Calculations on the reaction Nb(CH3)2* + H* → Nb(CH3)* + CH4* on Si-terminated NbSi2(10-12) with rev-vdW-DF2 (remark: the surface itself rearranges; the saddle is only one stage's, and another may be higher; the path may not begin at the reactant's pose; DFT didn't follow the whole path) yield a transition-state Nb–C bond length for the bond being broken of 2.29 angstrom, a forming C-H bond distance at the TS of 1.59 angstrom, a magnitude of the TS imaginary frequency with the slab atoms held fixed of 976 1/cm, a net Bader charge of the adsorbate at the transition state of 0.12 e and a zero-point energy correction to the forward activation energy of -0.06 eV.